| Compound | Symmetry | System | Functional | Result |
|---|---|---|---|---|
| K8FeW3O16 | P2/m | - | r2SCAN+U | theoretical density 3.91 g/cm3; energy relative to competing phases 25 meV per atom |
| AgTaF8 | Cmmm | - | r2SCAN+rVV10 | theoretical density 5.62 g/cm3; energy relative to competing phases 39 meV per atom; cohesive energy Ec 4.38 eV per atom |
| tetragonal Sr3Mg4Si4 | I4/mmm | - | r2SCAN meta-GGA | theoretical density 2.93 g/cm3; energy relative to competing phases 6 meV per atom; cohesive energy Ec 3.24 eV per atom; total DOS at the Fermi energy 0.07 per eV per atom |
| orthorhombic YThCo10 | Cmmm | spin-restricted | r2SCAN meta-GGA | theoretical density 9.64 g/cm3; cohesive energy Ec 4.55 eV per atom; total DOS at the Fermi energy 1.695 per eV per atom |
| Mn2CoSi | P4/nmm | - | r2SCAN meta-GGA | theoretical density 7.27 g/cm3; energy relative to competing phases 23 meV per atom; cohesive energy Ec 4.32 eV per atom; total DOS at the Fermi energy 0.35 per eV per atom |
| trigonal ZnTaAsO6 | P312 | - | r2SCAN meta-GGA | theoretical density 7.10 g/cm3; energy relative to competing phases 133 meV per atom; cohesive energy Ec 5.25 eV per atom |
| La5Al3Ti3O18 | P-1 | - | HSE06 hybrid DFT | theoretical density 5.97 g/cm3; energy relative to competing phases 21 meV per atom |
| GdPd15Se31Cl | P1 | - | r2SCAN+rVV10 | theoretical density 6.58 g/cm3; energy relative to competing phases 59 meV per atom; cohesive energy Ec 3.65 eV per atom |